DFT results

Task: estimate the r2SCAN shifted to the HSE06 gap result for Sr2MgMoO6 (space group I4/m).
Answer: ordinary refractive index at 589 nm 2.25 and refractive index n in the crystallographic c direction at λ = 589 nm 2.26

Q: What does r2SCAN shifted to the HSE06 gap give for tricalcium uranate (space group P2_1/c)?
A: The refractive index (589 nm, 15° from c) is 1.95, the index of refraction for b-polarized light (589 nm) is 1.96 and the refractive index at 589 nm for light polarized at 19° to a is 1.98.

Task: estimate the r2SCAN+rVV10 shifted to the HSE06 gap result for C24H32Cl2N8O2Pt (space group P-1).
Answer: principal refractive index at 589 nm (39° from b) 1.69, refractive index (589 nm, 46° from c) 1.83 and refractive index at 589 nm for light polarized at 44° to a 2.03

Task: estimate the r2SCAN+rVV10 shifted to the HSE06 gap result for Ba2Mg2P3 (space group C2/m).
Answer: index of refraction for b-polarized light (589 nm) 3.18, refractive index (589 nm, 17° from c) 3.27 and refractive index at 589 nm for light polarized at 53° to a 3.66

Task: estimate the r2SCAN shifted to the HSE06 gap result for Cs2AgNbO4 (space group I-4).
Answer: ordinary refractive index at 589 nm 1.87 and refractive index n in the crystallographic c direction at λ = 589 nm 1.86

Task: estimate the r2SCAN+rVV10 shifted to the HSE06 gap result for KSrScBr6 (space group P-31c).
Answer: ordinary refractive index at 589 nm 1.80 and refractive index n in the crystallographic c direction at λ = 589 nm 1.78

Task: estimate the r2SCAN shifted to the HSE06 gap result for RbH2PO3Se (space group Cm).
Answer: refractive index at 589 nm for light polarized at 33° to a 1.68, index of refraction for b-polarized light (589 nm) 1.69 and refractive index (589 nm, 16° from c) 1.85

Task: estimate the r2SCAN+U shifted to the HSE06 gap result for Na2PbNiF8 (space group Cmmm).
Answer: refractive index n along [100] at λ = 589 nm 1.53, index of refraction for b-polarized light (589 nm) 1.49 and refractive index n in the crystallographic c direction at λ = 589 nm 1.59

Task: estimate the r2SCAN shifted to the HSE06 gap result for Ba2TiO3(TeO3) (space group R3).
Answer: ordinary refractive index at 589 nm 2.29 and refractive index n in the crystallographic c direction at λ = 589 nm 2.15

Task: estimate the r2SCAN shifted to the HSE06 gap result for TlAcTa2O7 (space group P4/mmm).
Answer: ordinary refractive index at 589 nm 2.08 and refractive index n in the crystallographic c direction at λ = 589 nm 2.14

Task: estimate the r2SCAN shifted to the HSE06 gap result for BaBiPuO6 (space group P-31c).
Answer: ordinary refractive index at 589 nm 2.52 and refractive index n in the crystallographic c direction at λ = 589 nm 2.12

Task: estimate the r2SCAN shifted to the HSE06 gap result for Na4Pa3TaN8 (space group R-3m).
Answer: ordinary refractive index at 589 nm 2.79 and refractive index n in the crystallographic c direction at λ = 589 nm 2.23

Q: What does r2SCAN+U+rVV10 shifted to the HSE06 gap give for C2H8N2O7V2Zn2 (space group P2_1)?
A: The refractive index (589 nm, 40° from c) is 1.89, the refractive index at 589 nm for light polarized at 19° to a is 1.91 and the index of refraction for b-polarized light (589 nm) is 1.96.

Task: estimate the r2SCAN shifted to the HSE06 gap result for Li2HfS3 (space group C2/m).
Answer: refractive index along c* at a wavelength of 589 nm 2.56, index of refraction for b-polarized light (589 nm) 2.73 and refractive index n along [100] at λ = 589 nm 2.73

Q: What does r2SCAN+U shifted to the HSE06 gap give for Cu2NiSnO4 (space group P2/m)?
A: The refractive index along c* at a wavelength of 589 nm is 2.13, the index of refraction for b-polarized light (589 nm) is 2.37 and the refractive index n along [100] at λ = 589 nm is 2.40.

Q: What does r2SCAN+rVV10 shifted to the HSE06 gap give for C5H5ClCuN2O3 (space group C2/c)?
A: The refractive index n at 589 nm for polarisation normal to (100) is 1.66, the index of refraction for b-polarized light (589 nm) is 1.91 and the refractive index n in the crystallographic c direction at λ = 589 nm is 1.94.